rhombohedral BaEuO2 (R-3m)
functional: DFT-r2SCAN
elongation of the equilibrium morphology: 1.01
flatness of the equilibrium crystal habit: 1
proportion of the equilibrium particle surface occupied by the dominant facet type: 99 %
mean surface energy of the equilibrium morphology: 0.471 J/m^2
formation energy of a 5-nanometer particle: -2.794 eV per atom
sphericity of the Wulff shape: 0.81